Computed values

According to GW (G0W0@HSE06), Ge1 In1 S3 in P-31m has a calculated band gap of 2.4 eV.
At the DFT-r2SCAN level, Ba2IrO4 in I4/mmm (+1.2% shear strain between [100] and [001]) shows a mean distance to the nearest neighbour of 2.214 Å, a shortest distance from O to its first shell of neighbours of 2.005 Å and a longest distance from O to its first shell of neighbours of 2.060 Å.
According to DFT-HSE06, Pt3Si in Pm-3m has a density of states within about 0.2 eV of the Fermi level of 0.264 states/eV per atom and a mean Fermi velocity of 3.992 10⁵ m/s.
According to PET-OMat-S (machine-learned potential), Cs1 K1 Se1 in R-3m has a volume of 45 Å³ per atom.
At the DFT (LDA) level, SrPdZn2In in Imm2 shows a density of states within about 0.2 eV of the Fermi level of 0.536 states/eV per atom.
At the PET-OMat-S+D3(BJ) (machine-learned potential) level, Mg1 O3 Pt1 in Cmcm shows a lowest optical phonon at the zone centre (negative if imaginary) of 82.12 cm⁻¹.
At the DFT-r2SCAN level, Ba1 Ca5 O18 Sr2 Ta4 in P-6 (remark: doubtful: the cell and its end members may not have kept one structure) shows an energy of mixing from Ba3SrTa2O9 and Ca3SrTa2O9 in the P63/m structure of -2.401 meV/atom.
According to SevenNet-l3i5 (machine-learned potential), CdZnSe2 in P-4m2 (-1% biaxial strain in the (001) plane) has a volume of 26 Å³ per atom.